r2SCAN+rVV10 gives hexagonal ScB2(10-11)/hexagonal BeO(11-20) (remark: this method failed a lab check: work of separation) a work of separation of 0.643 J/m².
r2SCAN+rVV10 predicts that hexagonal TiB2(10-12)/hexagonal AuSn(10-11), coincidence cell 2 has a shortest distance across of 2.15 Å.
r2SCAN+rVV10 predicts that cubic ScPd3(110)/cubic ZnSe(110) (remark: this method failed a lab check: work of separation) has a work of separation of 2.07 J/m².
r2SCAN+rVV10 with HSE06 band edges gives a tetragonal BaO2(001)/ε-GaSe(0001) heterostructure a valence offset (film less substrate) of -0.415 eV and a conduction offset (film less substrate) of 1.66 eV.
r2SCAN+rVV10 predicts that K(110) on NaTaO3(010) (orthorhombic perovskite structure) has a spacing of 1.82 Å.
r2SCAN+rVV10 gives Ca4N2S [Cmcm] a formation energy of -1.42 eV/atom.
HSE06 with spin–orbit coupling predicts that In0.3125Al0.3125Ga0.375As0.5Sb0.5/In0.875Al0.125As on InP(110) has an electron barrier from the first layer into the second of -0.614 eV, a hole barrier from the first layer into the second of 0.298 eV, a theoretical first layer's gap of 0.941 eV and a theoretical second layer's gap of 0.625 eV.
r2SCAN+rVV10 with HSE06 band edges gives a cubic AlP(110)/trigonal SiO2(10-10) heterostructure a valence offset (film less substrate) of 3.17 eV and a conduction offset (film less substrate) of -2.43 eV.
r2SCAN+rVV10 with HSE06 band edges gives a cubic SnTe(110)/tetragonal CuGaS2(110) heterostructure a valence offset (film less substrate) of 1.12 eV and a conduction offset (film less substrate) of -0.805 eV.
r2SCAN+rVV10 gives Ca(001)/WC-terminated W2C(110) a work of separation of 2.67 J/m², a work of adhesion (at most twice the metal's surface energy) of 1.10 J/m², a contact angle of 0 degrees and a spacing of 1.53 Å.
HSE06 with r2SCAN's spin-orbit shift predicts that PtSTe on In2Se3-tet has a theoretical lower sheet's gap of 1.50 eV and a theoretical upper sheet's gap of 1.23 eV.
r2SCAN+rVV10 with HSE06 band edges gives R-3m KPrO2(10-14) on I-42d CuInS2(110) (remark: 4f levels left out) a valence offset (film less substrate) of -0.951 eV and a conduction offset (film less substrate) of 2.88 eV.
r2SCAN+rVV10 predicts that cubic GaAs(110)/tetragonal Ba2ZrO4(001) has a work of separation of 0.572 J/m², a shortest distance across of 1.85 Å and an interface dipole of 2.45 eV.
r2SCAN+rVV10 predicts that Pnma BeAl2O4(101) on P63mc ZnO(11-20) has a work of separation of 1.60 J/m², a shortest distance across of 1.51 Å and an interface dipole of -0.611 eV.
HSE06 with spin–orbit coupling gives the junction between Ge and MgS, coherently strained to (110)-oriented Ge a hole barrier from the first layer into the second of 3.32 eV, a theoretical first layer's gap of 0.716 eV and a theoretical second layer's gap of 4.53 eV.
r2SCAN meta-GGA gives MnFe3Si4 [R3] a density of 6.25 g/cm³, an energy above competing phases of 24 meV/atom, a cohesive energy of 4.77 eV/atom and a states at Fermi level of 0.53 per eV per atom.